gas-phase dissociative ionization e⁻ + SiMe(OMe)3 → Si(OMe)3⁺ + CH3 + 2 e⁻; PBE0-D3(BJ)//ωB97X-D3(BJ) (remark: not checked against measurements); thermochemical reaction threshold ΔE(0 K): 10.16 eV
Si0.5Ge0.5(100)-(2×1), with one H on each dimer atom, F atom (in F4S, which has no bond to the surface; bonded to S; F-S 1.69 Å; one of 2 alike) of reacted SF6 (split into F4S (with no bond to the surface) and 2 × F (on Si)), coverage 0.82 per nm²; r2SCAN ΔSCF on r2SCAN+rVV10 geometries (remark: not checked against measurements; one random arrangement of the alloy; other products may be lower; less sure, as electrons probably drifted into a level that the hole pulls down); ΔEB(F 1s) relative to S-bonded F in SF₆ gas: -4.27 eV; electronic relaxation part of the fluorine 1s XPS shift, referenced to F attached to S in SF₆ vapour: -2.51 eV
amorphous InGaZnO4 of low density (4.75 g/cm³), O atom (bonded to 2 In and 1 Ga; 3.69 Å from the defect) at interstitial H (charge +1; as a hydroxyl; nearest metals In at 2.6 Å, In at 2.6 Å, Zn at 3.7 Å, Zn at 3.7 Å and Zn at 3.8 Å); HSE06 on r2SCAN geometries (remark: such values missed their lab check; a learned potential made the glass); C_Q (e²qQ/h) of ¹⁷O: 6.26 MHz
Si(111)-H surface with 1.7 nm⁻² of additional adsorbed H on top of one H per top Si atom, removal of one surface atom as SiH4(g), A = 1.15 nm² per surface cell; rev-vdW-DF2//r2SCAN+rVV10 (remark: not checked against measurements; a rebuilt layer, which a real surface needn't reach; an upper bound); energy cost of removal at the easiest site found, with any ligands abstracted from the surface: 3.37 eV
Si-substituted Pca2₁ HfO₂, 3.12% of cation sites, stress-free, Hf₃₁SiO₆₄ SQS supercell, one configuration; HSE06 (remark: not checked against measurements); K_VRH: 194 GPa; arithmetic mean of the Voigt and Reuss shear moduli: 104 GPa
methylated amorphous SiO2 (a model of SiOCH), with 2.8 Si-CH3 and 1.4 OH per nm², reaction C3H9OSi* + H* → C3H10OSi at a full inhibitor layer of (diethylamino)trimethylsilane (bound by SiMe3(NEt2) + H* → SiC3H9* + C4H11N; 0.7 per nm²), 1.45 nm² cell; ωB97M-V//r2SCAN+rVV10 (remark: r2SCAN+rVV10 missed its lab check on layers' densities and losses; from a constrained structure, not a true saddle; one patch of a glass that a learned potential made; the products lie above the transition state; the saddle may be that of another motion; the slab may have a lower form); Ea: 5.63 eV
ferroelectric orthorhombic HfO₂, As at an interstitial site (Asᵢ); r2SCAN with HSE06 band edges (remark: a lower state may be missing; not converged with the cell's size; an unsure finite-size correction; the host's gap may be too narrow); (5+/3+) level relative to the valence band maximum: 1.76 eV; (5+/3+) level's depth below the conduction band minimum: 4.33 eV
gas-phase dissociative ionization e⁻ + SiH3(nBu) → SiH3⁺ + nBu + 2 e⁻; ωB97M-V//ωB97X-D3(BJ) (remark: not checked against measurements); thermochemical reaction threshold ΔE(0 K): 11.63 eV